Calculated properties

low-density a-InGaZnO4 (5.53 g/cm³) with interstitial O (at a site where it rests at charge 0 as a peroxide ion, with O bonded to Ga at 1.87 Å, Zn at 1.95 Å, and O bonded to Zn at 1.96 Å, Zn at 2.19 Å) was studied in DD-PBE0 (remark: a learned potential made the glass; not checked against measurements, and a related check on crystals missed; one site in one model; includes a lasting rearrangement of the glass), where its trap depth E_c − E_t (2-/0) equals 1.50 eV and its trap level E_t − E_v (2-/0) equals 2.22 eV.
the N_O defect in amorphous Ga2O3 (at an O site originally bonded to Ga at 1.90 Å, Ga at 1.90 Å, Ga at 1.98 Å) was studied in HSE06 hybrid DFT (remark: a learned potential made the glass; not checked against measurements, and a related check on crystals missed; a single hole may be bound too weakly; one site in one model), where its trap depth E_c − E_t (0/1+) equals 2.27 eV, its trap depth E_c − E_t (1-/0) equals 1.66 eV, its trap level E_t − E_v (0/1+) equals 1.40 eV and its trap level E_t − E_v (1-/0) equals 2.02 eV.
Within HSE06 hybrid DFT, CH3_N defect in free-standing single-layer h-BN (remark: the same atoms are lower as another defect; the conduction band edge is a weakly bound state; such values missed their lab check) is found to have a trap depth E_c − E_t (0/2+) of 6.42 eV and a trap depth E_c − E_t (2-/0) of -0.19 eV.
Within DD-PBE0, a-InGaZnO (In:Ga:Zn = 2:3:1) with one O atom replaced by N (at an O site originally bonded to Ga at 1.95 Å, Ga at 2.12 Å, In at 2.13 Å, In at 2.30 Å) (remark: a learned potential made the glass; not checked against measurements, and a related check on crystals missed; a single hole may be bound too weakly; one site in one model) is found to have a trap depth E_c − E_t (0/1+) of 1.24 eV, a trap depth E_c − E_t (1-/0) of 1.61 eV, a trap level E_t − E_v (0/1+) of 2.28 eV and a trap level E_t − E_v (1-/0) of 1.90 eV.
N-doped amorphous In-Ga-O (one N_O, In:Ga = 2:1) (mean over sites) was studied in r2SCAN meta-GGA (remark: a learned potential made the glass; not checked against measurements, and a related check on crystals missed; a single hole may be bound too weakly), where its trap depth E_c − E_t (0/1+) equals 0.53 eV, its trap depth E_c − E_t (1-/0) equals 0.30 eV, its trap level E_t − E_v (0/1+) equals 0.92 eV and its trap level E_t − E_v (1-/0) equals 1.16 eV.
O interstitial in amorphous In-Ga-Zn-O (In:Ga:Zn = 1:3:2) (at a site where it rests at charge 0 as a peroxide ion, with O bonded to Ga at 1.87 Å, Zn at 2.05 Å, and O bonded to Zn at 2.07 Å, In at 2.14 Å) was studied in HISS (remark: a learned potential made the glass; not checked against measurements, and a related check on crystals missed; a single hole may be bound too weakly; one site in one model; a lower form of another sort isn't counted), where its trap depth E_c − E_t (1-/0) equals 0.76 eV, its trap depth E_c − E_t (2-/1-) equals 2.28 eV, its trap level E_t − E_v (1-/0) equals 3.08 eV and its trap level E_t − E_v (2-/1-) equals 1.57 eV.
a-InGaZnO (In:Ga:Zn = 1:4:1) with one O atom replaced by F (at an O site originally bonded to Ga at 1.83 Å, Ga at 1.87 Å, Ga at 1.97 Å) was studied in HSE06 hybrid DFT (remark: a learned potential made the glass; not checked against measurements; one site in one model; the ion has left its site, so it's more like an interstitial near a neutral vacancy), where its trap depth E_c − E_t (1-/1+) equals -0.41 eV.
H interstitial in amorphous In-Ga-Zn-O (In:Ga:Zn = 4:2:3) (168-atom sample no. 1) was studied in r2SCAN meta-GGA (remark: a learned potential made the glass; not checked against measurements; the RPA puts such levels lower in energy; the trap may ionise in a larger cell), where its E_c − E(+1/-1), lowest-energy site for each charge state equals -1.16 eV.
N on O's site in amorphous In-Zn oxide (In:Zn = 1:1) (at an O site originally bonded to Zn at 1.96 Å, In at 2.09 Å, In at 2.14 Å, Zn at 2.22 Å) was studied in HSE06 hybrid DFT (remark: a learned potential made the glass; not checked against measurements, and a related check on crystals missed; a single hole may be bound too weakly; one site in one model; includes a lasting rearrangement of the glass), where its trap depth E_c − E_t (0/1+) equals 0.25 eV and its trap level E_t − E_v (0/1+) equals 1.81 eV.
N-doped amorphous In-Zn-O (one N_O, In:Zn = 1:3) (at an O site originally bonded to Zn at 1.99 Å, Zn at 2.02 Å, In at 2.13 Å, In at 2.30 Å) was studied in DD-PBE0 (remark: a learned potential made the glass; not checked against measurements, and a related check on crystals missed; a single hole may be bound too weakly; one site in one model), where its trap depth E_c − E_t (0/1+) equals 1.45 eV, its trap depth E_c − E_t (1-/0) equals 1.48 eV, its trap level E_t − E_v (0/1+) equals 1.40 eV and its trap level E_t − E_v (1-/0) equals 1.37 eV.
O_i in a-Ga-Zn-O (Ga:Zn = 1:5) (mean over sites) was studied in HSE06 (relaxed in HSE06) (remark: a learned potential made the glass; not checked against measurements, and a related check on crystals missed), where its trap depth E_c − E_t (1-/0) equals 0.79 eV, its trap depth E_c − E_t (2-/1-) equals 1.51 eV, its trap level E_t − E_v (2-/0) equals 1.40 eV, its trap level E_t − E_v (1-/0) equals 1.76 eV and its trap level E_t − E_v (2-/1-) equals 1.04 eV.
Within HISS, a-InGaZnO (In:Ga:Zn = 1:3:6) with one O atom replaced by F (at an O site originally bonded to Ga at 1.83 Å, Zn at 2.04 Å, In at 2.13 Å) (remark: a learned potential made the glass; not checked against measurements; one site in one model) is found to have a trap depth E_c − E_t (1-/1+) of -0.23 eV.
Within HISS, O_i in a-Ga-Zn-O (Ga:Zn = 5:1) (at a site where it rests at charge 0 as a peroxide ion, with O bonded to Ga at 1.88 Å, Zn at 2.33 Å, and O bonded to Ga at 1.96 Å, Zn at 2.05 Å) (remark: a learned potential made the glass; not checked against measurements, and a related check on crystals missed; one site in one model) is found to have a trap depth E_c − E_t (2-/0) of 1.82 eV and a trap level E_t − E_v (2-/0) of 2.51 eV.
Within HSE06 (relaxed in HSE06), a-InGaZnO (In:Ga:Zn = 3:1:1) with one O atom replaced by F (at an O site originally bonded to Zn at 1.92 Å, In at 2.06 Å, In at 2.08 Å) (remark: a learned potential made the glass; not checked against measurements; one site in one model; the ion has left its site, so it's more like an interstitial near a neutral vacancy) is found to have a trap depth E_c − E_t (1-/1+) of -0.48 eV.
Within HSE06 hybrid DFT, vacant O site in amorphous In–Zn oxide (In:Zn = 5:1) (174-atom sample no. 1) (remark: a learned potential made the glass; not checked against measurements; the RPA puts such levels lower in energy) is found to have an E_c − E(+2/0), lowest-energy site for each charge state of -0.42 eV.
Within HSE06 hybrid DFT, H_i in a-In-Ga-O (In:Ga = 3:1) (mean over samples) (remark: a learned potential made the glass; not checked against measurements; the RPA puts such levels lower in energy; some of its traps are shallow in r2SCAN, and may ionise in a larger cell) is found to have an E_c − E(+1/-1), lowest-energy site for each charge state of -0.83 eV.